Computed values

- rhombohedral Rb₃Fe₄Cl₁₂ (space group R-3, #148): r2SCAN+U+rVV10 fit to orders, mean field mean-field Néel temperature by the fit to orders 402 K
- tetragonal Rb₄Fe₃Cl₁₂ (space group I4/mmm, #139): r2SCAN+U+rVV10 fit to orders, mean field mean-field Néel temperature by the fit to orders 598 K
- orthorhombic Ni₂PtO₄ (space group Cmmm, #65), transition: Néel: r2SCAN+U fit to orders, mean field mean-field Néel temperature by the fit to orders 324 K
- hexagonal BaFe₂O₄ (space group P-62m, #189), transition: Néel: r2SCAN+U fit to orders, mean field mean-field Néel temperature by the fit to orders 1309 K
- Ni2Mn3O8 (space group P63mc), transition: Néel: r2SCAN+U fit to orders mean-field Néel temperature by the fit to orders 208 K, Curie-Weiss temperature by the fit to orders -31 K, magnon bandwidth by the fit to orders 74 meV, magnon speed by the fit to orders 3.9 km/s
- tetragonal CoI₆ (space group P4₂/n, #86), transition: Néel: r2SCAN+U fit to orders, mean field mean-field Néel temperature by the fit to orders 2 K
- orthorhombic Mn₂OCl₂ (space group Fdd2, #43), transition: Néel: r2SCAN fit to orders mean-field Néel temperature by the fit to orders 288 K, Curie-Weiss temperature by the fit to orders -597 K, magnon bandwidth by the fit to orders 44 meV, magnon speed by the fit to orders 16.6 km/s
- orthorhombic CsFeO₂ (space group P2₁2₁2₁, #19), transition: Néel: r2SCAN fit to orders, mean field mean-field Néel temperature by the fit to orders 1966 K
- Fe2ScF9 (space group P-3m1): r2SCAN+U fit to orders, mean field mean-field Néel temperature by the fit to orders 335 K
- monoclinic Mn₅O₈ (space group C2/m, #12), transition: Néel: r2SCAN+U fit to orders, mean field mean-field Néel temperature by the fit to orders 156 K
- orthorhombic VO (space group Pmmn, #59), transition: Néel: r2SCAN+U fit to orders mean-field Néel temperature by the fit to orders 1163 K, Curie-Weiss temperature by the fit to orders -2249 K, magnon bandwidth by the fit to orders 222 meV, magnon speed by the fit to orders 62.6 km/s
- rhombohedral BaNi₂(PO₄)₂ (space group R-3, #148), transition: Néel: r2SCAN fit to orders, mean field mean-field Néel temperature by the fit to orders 35 K
- cubic MnBr₂ (space group Pn-3m, #224): r2SCAN+U+rVV10 fit to orders, mean field mean-field Néel temperature by the fit to orders 136 K
- K2OsTaO6 (space group Fm-3m), transition: Néel: r2SCAN fit to orders mean-field Néel temperature by the fit to orders 401 K, Curie-Weiss temperature by the fit to orders -1141 K, magnon bandwidth by the fit to orders 116 meV
- CdCl2-type CoCl₂ (space group R-3m, #166), transition: Néel: r2SCAN+rVV10 fit to orders, mean field mean-field Néel temperature by the fit to orders 64 K
- orthorhombic KFeO₂ (space group Pna2₁, #33), transition: Néel: r2SCAN+U fit to orders, mean field mean-field Néel temperature by the fit to orders 1267 K